Calculated properties

With LAK on r2SCAN+rVV10 geometries, we obtain for 2H-WS2 (P63/mmc) with Tc on 4.17% of the W sites (7.7×10²⁰ cm⁻³) (bulk layered crystal, periodic array of neutral dopants, at the undoped r2SCAN+rVV10 lattice, site symmetry mm2, no spin-orbit coupling) (remark: not checked against measurements; another form is close in energy, and other methods may prefer it) a mean energy of the lowest majority-spin Tc d level in the conduction band (above the valence band edge) of 1.35 eV, a bottom of the lowest majority-spin Tc d level in the conduction band (above the valence band edge) of 1.21 eV, a top of the lowest majority-spin Tc d level in the conduction band (above the valence band edge) of 1.48 eV, a filling of the lowest majority-spin Tc d level in the conduction band of 0.0 % and a share on Tc of the lowest majority-spin Tc d level in the conduction band of 30 %. With HSE06 on r2SCAN geometries, we obtain for an O atom (bonded to 2 In and 1 Ga; 3.65 Å from the defect) at an O vacancy holding one H (charge +1; as H on metal; the missing O was bonded to 3 In and 1 Ga; nearest metals Ga at 2.0 Å, In at 2.1 Å, In at 2.2 Å, In at 2.4 Å and In at 3.6 Å) in amorphous indium gallium oxide with an atomic In:Ga ratio of 3:1 (remark: such values missed their lab check; a learned potential made the glass) a quadrupole coupling C_Q of ¹⁷O of 4.67 MHz. With PBEsol, we obtain for Zn transport along the (20-21)/[1-210] symmetric tilt grain boundary in hexagonal close-packed Ru (remark: the same calculation in r2SCAN missed its lab check) a migration barrier of the pair of substitutional Zn and a vacancy on Ru sites (along [1-210]) of 1.40 eV and a migration barrier of the pair of substitutional Zn and a vacancy on Ru sites (along [10-1-4]) of 2.88 eV. With rev-vdW-DF2//r2SCAN+rVV10, we obtain for adsorption system of CF on hydroxylated TiO2(001) (anatase), 4.7 terminal OH nm^-2 (non-dissociative adsorption, θ = 0.78 nm⁻²) (remark: not checked against measurements; a self-trapped state could be lower; the gap nearly closes, so it's sensitive to the cell and method; the real surface's reconstruction is left out; at best metastable, as a reacted form is lower in r2SCAN+rVV10; a bond of the surface opens) an adsorption energy (negative if bound) of -3.26 eV.